Computed values

Q: What does r2SCAN give for Y2Ir3CoGa4 [P-4m2, No. 115]?
A: The DOS within ~0.4 eV of EF is 0.474 states/eV per atom.